Computed values

We ran AM05 on tetragonal BiLi2H5 [No. 87] (remark: doubtful: the cell's symmetry or starting geometry may have kept it from a lower structure) and found that its lowest optical phonon at the zone centre (negative if imaginary) is -2111 cm⁻¹.
When monoclinic LiCsH4SO5 [No. 8] (+1.5% biaxial strain in the (001) plane) is calculated with PBE, the lowest optical phonon at the zone centre (negative if imaginary) is 40.23 cm⁻¹, the mean electronic relative permittivity is 2.404 and the long-wavelength refractive index (mean over directions) is 1.550.
We ran SevenNet-0 (machine-learned potential) on W2V2Ge3Si5 [Pm] and found that its lowest optical phonon at the zone centre (negative if imaginary) is 71.75 cm⁻¹.
We ran PBE on GaN (+2.4% biaxial strain in the (10-10) plane) and found that its lowest optical phonon at the zone centre (negative if imaginary) is 135.6 cm⁻¹.